Simulation summary

## TlAsO4 [I-4]
r²SCAN results
enthalpy of formation: -1.03 eV/atom

## Li16In2S7 [I4/mmm]
r²SCAN results
enthalpy of formation: -1.29 eV/atom